Simulation summary

We ran DFT-r2SCAN on Si: silicon with 1 C, 1 O and 2 Si added, structure 8dbcda and found that its E_rel (start = 0) is -1.17 eV.